Relaxed structures from a DFT study of these cases:
- solid Cr(C9H21OSi)4 (C9H21OSi has SMILES CC(C)(C)[Si](C)([O-])C(C)(C)C); molecular crystal, an ordered model of a disordered crystal
- gaseous Cr(C9H21OSi)4 (C9H21OSi has SMILES CC(C)(C)[Si](C)([O-])C(C)(C)C); an ordered model of a disordered crystal

They can include metastable forms, forms that only their symmetry keeps from distorting, and reference structures, such as a clean host or a free molecule. Many lattices were held, and may come from another functional.

The crystal (Cr(C9H21OSi)4, net moment 4 μB), relaxed in rev-vdW-DF2 with the lattice free:
{"group": "C2/c", "cell": {"a": 22.532, "b": 10.826, "c": 20.691, "beta": 118.55}, "sites": [["C", "8f", 0.0018, 0.4291, 0.8675], ["C", "8f", 0.0022, 0.0531, 0.6257], ["C", "8f", 0.0297, 0.3211, 0.4644], ["C", "8f", 0.076, 0.0178, 0.6503], ["C", "8f", 0.0816, 0.0302, 0.0834], ["C", "8f", 0.0977, 0.3728, 0.4756], ["C", "8f", 0.1197, 0.135, 0.6789], ["C", "8f", 0.1288, 0.0105, 0.3173], ["C", "8f", 0.1303, 0.4479, 0.5474], ["C", "8f", 0.1378, 0.3765, 0.8272], ["C", "8f", 0.1436, 0.2633, 0.4816], ["C", "8f", 0.1514, 0.4188, 0.9041], ["C", "8f", 0.1515, 0.3029, 0.9476], ["C", "8f", 0.1617, 0.2943, 0.1824], ["C", "8f", 0.181, 0.1976, 0.2436], ["C", "8f", 0.2052, 0.2661, 0.3172], ["C", "8f", 0.2218, 0.4792, 0.9435], ["C", "8f", 0.2391, 0.1167, 0.2484], ["Cr", "4e", 0, 0.2865, 0.25], ["H", "8f", 0.0035, 0.2683, 0.4128], ["H", "8f", 0.0037, 0.0914, 0.8282], ["H", "8f", 0.0045, 0.3949, 0.0367], ["H", "8f", 0.005, 0.359, 0.6741], ["H", "8f", 0.0052, 0.3801, 0.9158], ["H", "8f", 0.0147, 0.1249, 0.9175], ["H", "8f", 0.0322, 0.0264, 0.3966], ["H", "8f", 0.0386, 0.2584, 0.5104], ["H", "8f", 0.0443, 0.4863, 0.6554], ["H", "8f", 0.0522, 0.1152, 0.0603], ["H", "8f", 0.062, 0.0402, 0.5394], ["H", "8f", 0.0882, 0.3307, 0.7967], ["H", "8f", 0.091, 0.0607, 0.8093], ["H", "8f", 0.1002, 0.47, 0.0448], ["H", "8f", 0.103, 0.2531, 0.9207], ["H", "8f", 0.1046, 0.2025, 0.6336], ["H", "8f", 0.1135, 0.1806, 0.7229], ["H", "8f", 0.1204, 0.2061, 0.4314], ["H", "8f", 0.1219, 0.357, 0.1795], ["H", "8f", 0.1329, 0.0726, 0.3614], ["H", "8f", 0.1344, 0.0488, 0.0968], ["H", "8f", 0.1344, 0.3903, 0.5936], ["H", "8f", 0.1391, 0.4539, 0.7933], ["H", "8f", 0.1438, 0.2526, 0.1277], ["H", "8f", 0.1517, 0.2036, 0.5285], ["H", "8f", 0.1628, 0.3244, 0.0044], ["H", "8f", 0.1642, 0.3209, 0.3176], ["H", "8f", 0.1738, 0.1156, 0.7002], ["H", "8f", 0.1768, 0.3089, 0.8328], ["H", "8f", 0.1779, 0.0367, 0.8371], ["H", "8f", 0.1816, 0.4795, 0.5619], ["H", "8f", 0.1908, 0.2381, 0.9508], ["H", "8f", 0.1936, 0.2932, 0.4903], ["H", "8f", 0.2063, 0.3516, 0.1938], ["H", "8f", 0.2157, 0.3258, 0.7368], ["H", "8f", 0.2245, 0.4352, 0.4164], ["H", "8f", 0.2246, 0.2021, 0.3644], ["H", "8f", 0.2266, 0.0709, 0.1958], ["H", "8f", 0.2374, 0.4992, 0.5015], ["H", "8f", 0.2401, 0.0854, 0.0567], ["H", "8f", 0.2463, 0.4553, 0.709], ["H", "8f", 0.247, 0.3298, 0.3265], ["O", "8f", 0.0408, 0.1939, 0.2121], ["O", "8f", 0.0623, 0.3785, 0.3211], ["Si", "8f", 0.0789, 0.4737, 0.3919], ["Si", "8f", 0.1056, 0.0985, 0.2299]]}

A free molecule (36 C, 1 Cr, 84 H, 4 O and 4 Si atoms, net moment 2 μB), relaxed in rev-vdW-DF2:
129
pbc="F F F"
H -1.814 -4.978 2.405
H -0.334 -5.126 3.377
H -0.253 -4.441 1.738
H 0.17 -1.54 4.203
H 0.981 -2.422 2.887
H 0.728 -3.208 4.469
H -2.982 -3.63 4.265
H -2.119 -2.276 5.037
H -1.515 -3.938 5.22
H -2.183 -4.271 0.176
H -2.059 -2.806 -0.831
H -3.568 -3.752 -0.818
H -4.806 -1.69 -0.359
H -3.336 -0.683 -0.242
H -4.52 -0.698 1.091
H -5.15 -3.626 1.141
H -4.708 -2.755 2.626
H -3.863 -4.262 2.188
H 0.165 5.291 3.126
H 0.168 4.523 1.522
H 1.693 5.096 2.24
H -0.955 3.429 4.257
H -0.386 1.751 4.105
H -1.126 2.564 2.706
H 2.761 3.845 4.225
H 1.858 2.531 5.019
H 1.247 4.199 5.086
H 2.177 4.277 0.072
H 2.103 2.763 -0.864
H 3.61 3.71 -0.82
H 3.344 0.675 -0.103
H 4.458 0.759 1.287
H 4.821 1.676 -0.194
H 5.089 3.686 1.222
H 4.569 2.89 2.724
H 3.75 4.373 2.167
H 5.039 -1.564 -2.524
H 4.41 0.008 -1.967
H 4.962 -0.188 -3.646
H 2.165 -2.329 -4.888
H 3.744 -1.601 -5.261
H 3.651 -3.009 -4.179
H 2.842 0.623 -4.606
H 2.22 0.927 -2.959
H 1.27 -0.05 -4.108
H 4.278 -3.104 0.935
H 3.267 -1.64 0.848
H 4.631 -1.845 -0.274
H 4.514 -3.709 -2.08
H 3.043 -4.703 -2.244
H 4.103 -4.903 -0.83
H 1.157 -4.474 -0.515
H 1.159 -3.115 0.638
H 2.288 -4.48 0.861
H -1.905 2.075 -5.105
H -3.425 2.789 -4.51
H -3.464 1.328 -5.523
H -4.899 1.427 -2.858
H -4.765 -0.003 -3.903
H -4.302 -0.113 -2.191
H -2.599 -0.859 -4.709
H -1.055 -0.16 -4.165
H -2.064 -1.079 -3.02
H -4.316 3.142 0.554
H -3.305 1.676 0.593
H -4.608 1.823 -0.607
H -1.186 3.142 0.419
H -2.324 4.515 0.513
H -1.123 4.44 -0.8
H -4.395 3.593 -2.497
H -2.917 4.58 -2.634
H -4.048 4.85 -1.289
H -1.791 -0.065 3.818
H -3.462 -0.602 3.53
H -2.673 0.512 2.388
H 1.591 0.26 3.897
H 3.275 0.784 3.67
H 2.545 -0.387 2.547
H -0.254 -3.046 -1.953
H 0.055 -2.212 -3.493
H 0.861 -3.757 -3.141
H 0.359 2.943 -2.089
H -0.691 3.592 -3.368
H 0.129 2.032 -3.598
O -0.646 -1.31 1.013
O 0.594 1.361 0.978
O 1.362 -0.647 -0.932
O -1.311 0.597 -1.033
C -0.864 -4.48 2.651
C 0.275 -2.528 3.724
C -1.985 -3.233 4.509
C -2.735 -3.39 -0.186
C -4.023 -1.324 0.332
C -4.297 -3.336 1.783
C 0.731 4.609 2.462
C -0.465 2.713 3.572
C 1.752 3.46 4.437
C 2.745 3.379 -0.215
C 4.002 1.344 0.473
C 4.203 3.427 1.833
C 4.433 -0.692 -2.815
C 3.146 -2.071 -4.459
C 2.292 0.173 -3.757
C 3.817 -2.376 0.241
C 3.675 -4.156 -1.525
C 1.804 -3.832 0.106
C -2.907 1.838 -4.715
C -4.28 0.543 -3.073
C -2.094 -0.366 -3.858
C -3.821 2.38 -0.078
C -1.802 3.83 -0.182
C -3.586 4.069 -1.922
C -2.506 -0.363 3.036
C 2.345 0.519 3.139
C 0.522 -2.807 -2.695
C -0.378 2.667 -2.858
C -1.083 -3.088 3.267
C -3.287 -2.522 0.957
C 0.916 3.25 3.158
C 3.236 2.572 0.998
C 3.021 -1.093 -3.274
C 2.877 -3.109 -0.729
C -2.846 0.921 -3.478
C -2.832 3.065 -1.034
Si -1.867 -1.828 2.044
Si 1.761 1.931 2.043
Si 1.954 -1.893 -1.889
Si -1.851 1.793 -2.081
Cr 0 0 0.005

A free molecule (36 C, 1 Cr, 84 H, 4 O and 4 Si atoms, net moment 2 μB), relaxed in rev-vdW-DF2:
129
pbc="F F F"
H -1.987 -4.868 2.759
H -0.477 -4.904 3.693
H -0.433 -4.532 1.955
H 0.248 -1.264 3.777
H 0.922 -2.449 2.633
H 0.728 -2.877 4.355
H -2.023 -1.735 4.904
H -1.512 -3.385 5.328
H -3.009 -3.131 4.401
H -2.263 -4.582 0.441
H -1.988 -3.307 -0.769
H -3.542 -4.178 -0.728
H -4.749 -2.086 -0.694
H -3.293 -1.062 -0.624
H -4.572 -0.888 0.611
H -5.212 -3.753 1.143
H -4.841 -2.613 2.455
H -3.983 -4.172 2.356
H -0.733 3.768 4.274
H -1.043 2.734 2.855
H -0.137 4.252 2.669
H 0.192 1.875 5.509
H 1.562 0.91 4.906
H -0.041 0.764 4.14
H 2.207 4.472 3.756
H 2.953 3.071 4.569
H 1.563 3.895 5.308
H 3.453 1.564 -0.39
H 3.409 3.178 -1.145
H 1.907 2.241 -0.943
H 4.7 2.642 1.563
H 3.999 4.023 2.444
H 4.557 4.226 0.769
H 2.333 5.09 -0.056
H 1.758 5.036 1.626
H 0.826 4.229 0.343
H 5.136 -1.732 -1.864
H 4.457 -0.175 -1.328
H 5.333 -0.281 -2.873
H 2.731 -2.28 -4.739
H 4.361 -1.575 -4.821
H 4.07 -3.018 -3.824
H 3.513 0.661 -4.196
H 2.526 0.913 -2.732
H 1.853 0.03 -4.126
H 3.674 -3.61 1.19
H 2.773 -2.074 1.108
H 4.307 -2.253 0.226
H 4.44 -3.906 -1.76
H 2.972 -4.74 -2.336
H 3.705 -5.195 -0.782
H 0.806 -4.572 -0.961
H 0.657 -3.363 0.339
H 1.659 -4.823 0.581
H -2.723 2.986 -4.821
H -4.164 2.276 -4.046
H -3.501 1.552 -5.527
H -3.997 0.01 -2.809
H -3.436 -0.678 -4.351
H -2.472 -0.906 -2.869
H -1.452 0.121 -5.499
H -0.577 1.593 -5.006
H -0.397 0.092 -4.065
H -4.057 1.206 -0.444
H -4.783 1.995 -1.866
H -4.909 2.759 -0.265
H -2.044 2.332 0.766
H -3.008 3.831 0.841
H -1.378 3.85 0.131
H -3.724 4.169 -2.821
H -2.34 4.909 -1.979
H -3.94 4.88 -1.206
H -1.937 0.243 3.29
H -3.572 -0.455 3.225
H -2.942 0.472 1.843
H 2.508 -0.322 2.938
H 3.753 0.915 3.236
H 3.575 0.201 1.616
H -0.345 -2.638 -2.255
H 0.332 -1.851 -3.699
H 0.798 -3.517 -3.296
H 0.627 2.521 -3.017
H 0.09 3.719 -1.815
H -0.555 3.769 -3.47
O -0.772 -1.393 0.765
O 0.515 1.196 1.183
O 1.47 -0.657 -0.813
O -1.089 0.709 -1.196
C -1.01 -4.377 2.879
C 0.266 -2.332 3.51
C -1.976 -2.771 4.534
C -2.74 -3.75 -0.097
C -4.02 -1.614 -0.008
C -4.391 -3.342 1.76
C -0.297 3.388 3.331
C 0.667 1.473 4.595
C 1.994 3.566 4.344
C 2.866 2.493 -0.466
C 4.053 3.528 1.463
C 1.845 4.447 0.701
C 4.63 -0.816 -2.207
C 3.632 -2.061 -4.145
C 2.764 0.194 -3.529
C 3.384 -2.776 0.522
C 3.478 -4.337 -1.442
C 1.355 -4.056 -0.157
C -3.227 2.037 -4.572
C -3.102 -0.188 -3.418
C -1.114 0.71 -4.626
C -4.238 2.178 -0.926
C -2.3 3.252 0.219
C -3.245 4.297 -1.839
C -2.668 -0.249 2.63
C 3.019 0.549 2.5
C 0.566 -2.529 -2.865
C -0.242 3.093 -2.657
C -1.144 -2.888 3.241
C -3.334 -2.694 0.85
C 1.004 2.627 3.634
C 2.665 3.163 0.903
C 3.326 -1.122 -2.962
C 2.604 -3.324 -0.684
C -2.326 1.095 -3.756
C -2.931 2.955 -1.152
Si -1.964 -1.82 1.865
Si 1.781 1.888 2.037
Si 1.996 -1.897 -1.815
Si -1.654 1.948 -2.171
Cr 0.018 -0.013 -0.021
